DFT results

IrRh2Ni2Al5 in R3m, (11-20) surface, 6.2 Å film by DFT-r2SCAN -> work function 4.9 eV
(11-20)-oriented Al2BP2As surface in P3m1, trigonal, 3.7 Å thick by TPSS -> electron affinity 3.9 eV
CuC2N3 in Cmcm, orthorhombic, Sc-on-Cu substitution (Sc_{Cu}), 1/6 substitution by DSH -> computed widest gap near the Fermi level 2.741 eV
SrHfPd2 in P4/mmm by DFT-r2SCAN -> lattice constant a 3.405 Å, lattice constant c 7.473 Å, density 9.180 g/cm³, mean distance to the nearest neighbour 2.932 Å, shortest distance between two atoms 2.796 Å
K2NiPbN6O12 in Fm-3, cubic, neutral O-site vacancy (V_{O}), relative to the pure elements, supercell of 44 atoms by DFT-PBEsol -> defect formation energy 2.4 eV
SrZnIn2Sn in I4mm, (100) surface, 4.7 Å film by DFT-r2SCAN (remark: doubtful) -> density of states within about 0.2 eV of the Fermi level 0.573 states/eV per atom
ScCuSe2 in P3m1, trigonal by optB88-vdW -> computed widest gap near the Fermi level 0.633 eV, computed gap between filled and empty levels 0.633 eV
Sr2SnO4 in Pbam, orthorhombic, neutral Sn-site vacancy (V_{Sn}), 28-atom supercell by DFT-r2SCAN -> largest spin moment on one atom 0.849 μB